According to r2SCAN, La2WO6 (Pmn21) (at 300 K) has an a-axis lattice thermal conductivity of 1.8 W m⁻¹ K⁻¹, a lattice contribution to the b-axis thermal conductivity of 1.1 W m⁻¹ K⁻¹ and a lattice thermal conductivity along the c axis of 1.6 W m⁻¹ K⁻¹.